Simulation summary

## Al5 In1 Sb6 (Pm), Sb-site Se (site 6 of 6), 1 in 12
PET-OMat-S (machine-learned potential) results
substitutional energy: -0.31 eV